First-principles data

Compound	System	Functional	Remark	N 1s core-electron binding energy shift (ΔCEBE) from N attached to 2 C and one Si in gaseous (Me2N)3SiH [eV]
hydroxylated m-HfO2(-111) with terminal and bridging OH coverages of 2.3 and 2.3 nm⁻²	N atom (bonded to 2 C and Si; one of 2 alike) of intact adsorbed SiH(NMe2)3, adsorbed at an areal density of 0.76/nm²	PBEsol ΔSCF on r2SCAN+rVV10 geometries	not checked against measurements	0.00